DFT results

[r²SCAN] a-InGaZnO4, O atom (bonded to 3 In and 1 Ga; 3.35 Å from the defect) at an O vacancy holding one H (charge +1; as H on metal; the missing O was bonded to 3 In and 1 Zn; nearest metals Zn at 1.8 Å, In at 2.1 Å, In at 2.4 Å, In at 2.5 Å and Ga at 3.6 Å) (remark: such values missed their lab check; a learned potential made the glass): quadrupole coupling C_Q of ¹⁷O = 1.93 MHz, field-gradient asymmetry η = 0.48